When oxygen interstitial (O_i) in amorphous In-Ga oxide with In:Ga = 3:1 (at a site where it rests at charge 0 as a peroxide ion, with O bonded to In at 2.12 Å, In at 2.13 Å, In at 2.63 Å, and O bonded to In at 2.16 Å, In at 2.41 Å, In at 2.54 Å, Fermi level at the conduction band minimum, against ½O2) is calculated with HSE06 (relaxed in HSE06) (remark: a learned potential made the glass; not checked against measurements, and a related check on crystals missed; one site in one model), the charged-state formation energy (q = 0) is 0.86 eV, the charged-state formation energy (q = -1) is 0.81 eV and the charged-state formation energy (q = -2) is -0.22 eV.

We ran optB88-vdW//rev-vdW-DF2 on H$_2$ adsorbed on Ru(0001) with an O precoverage of 11.8 nm⁻² (1.02 nm² surface supercell) (remark: the same calculation in rev-vdW-DF2 missed its lab check on clean surfaces; a stray imaginary mode, so a lower structure may lie near; it may split as it lands; it binds differently on the clean surface) and found that its adsorption energy difference from the bare surface (positive if weaker) is 0.35 eV.

We ran DFT-HSE06 on the point defect W$_\text{Ge}$ in cristobalite-like germanium(IV) selenide (I-42d) (atoms exchanged with reservoirs of the pure elements) (remark: a hybrid suits this metal reservoir poorly; not checked against measurements) and found that its defect formation energy E^f for a mid-gap Fermi level is 1.45 eV, its most stable charge state with the Fermi level at midgap is 0.00 e, its E$_f$(q = +2, E$_F$ = E$_{VBM}$) is 0.30 eV, its E$_f$(q = +1, E$_F$ = E$_{VBM}$) is 0.40 eV, its E$_f$(q = 0, E$_F$ = E$_{VBM}$) is 1.45 eV and its E$_f$(q = -2, E$_F$ = E$_{VBM}$) is 5.04 eV.

When the point defect Vac$_\text{O}$ in theta-aluminium oxide (charge -1, spin 1/2, on the O site with 3 Al at a mean 1.79 Å, about Cs symmetry, nucleus: O with 3 Al at 1.75 to 1.90 Å, 1.9 Å from the atom with the most spin, mean of 2 alike) is calculated with DFT-HSE06, the ¹⁷O isotropic hyperfine coupling constant is -41.0 MHz, the ¹⁷O anisotropic hfi parameter (A∥ − a)/2 is -3.60 MHz, the quadrupolar coupling constant χ of oxygen-17 is 2.72 MHz, the EFG asymmetry (V$_{xx}$ − V$_{yy}$)/V$_{zz}$ is 0.26, the ∫(ρ↑ − ρ↓) dV over the atom's Voronoi cell is 0.030 electrons and the N$_s$↑ − N$_s$↓ in the atom's PAW sphere is 0.004 electrons.

When the gas-phase ion-pair formation e⁻ + Ru(CO)4 → Ru(CO)3⁻ + CO⁺ + e⁻ is calculated with B2GP-PLYP-D3(BJ)//ωB97X-D3(BJ) (remark: not checked against measurements), the thermochemical threshold at 0 K is 13.85 eV.

We ran r2SCAN on r2SCAN+rVV10 geometries on an N atom (bonded to N and C) of gaseous benzotriazole (isolated molecular species) and found that its ground-state Bader charge of N is -0.56 e and its final-state partial charge on N from Bader analysis, including the charge of the core hole is -0.69 e.

We ran r2SCAN ΔSCF on r2SCAN+rVV10 geometries on a Br atom (in Br2H2HfN; bonded to Hf; one of 2 alike) of the adsorbed product of the step O-HfBr3* + NH3 → O-HfBr2(NH2)* + HBr (earlier: HfBr4 binds at O-H and loses Br as HBr) on α-cristobalite SiO$_2$(101) surface with 4.9 single silanol groups per nm² (surface concentration Γ = 0.61 nm⁻²) (remark: not checked against measurements; the product may have lower forms) and found that its Br 3d5/2 binding energy shift relative to Br bonded to Hf in gas-phase HfBr$_4$ is -1.20 eV, its initial-state contribution to the Br 3d5/2 core-level shift relative to Br bonded to Hf in gas-phase HfBr$_4$ is -0.76 eV and its screening contribution to the Br 3d5/2 binding energy shift with respect to Br bound to Hf in gaseous HfBr$_4$ is -0.44 eV.

When the reaction O-H* + HfCl4 → O-HfCl3* + HCl at a full inhibitor layer of bis(dimethylamino)dimethylsilane (bound by SiMe2(NMe2)2 + H* → SiC4H12N* + C2H7N; 1.7 per nm²) on amorphous HfO$_2$ with 6.7 OH/nm² (lateral cell area 1.19 nm², under 10 Pa of gas) is calculated with transition-state theory on r2SCAN+rVV10 (remark: not checked against measurements; one patch of a glass that a learned potential made; with estimated vibrations), the Arrhenius parameter E$_a$ for the rate constant from the adsorbed state at 250 °C is 1.46 eV, the log10 of the prefactor of the reaction from the adsorbed state in s⁻¹ at 250 °C is 13.1, the log10 of the surface reaction rate constant relative to the adsorbed state, k in s⁻¹, T = 250 °C is -0.9 and the log10 of the reactive sticking probability at 250 °C is 0.0.